Calculated properties

Formula & Case & Theory & Largest local magnetic moment (spin contribution) [μ_B] & Interlayer binding energy E_b of the two sheets [J m-2] \\
\hline
cobalt(II) chloride & two-dimensional crystal, parallel bilayer, Cl-on-Co stacking & rev-vdW-DF2 & 2.482 & 0.228 \\
Bi2MnTe4 & two-dimensional crystal, parallel bilayer, Te-on-Bi stacking & PBE+D3(BJ) & 4.168 & 0.392 \\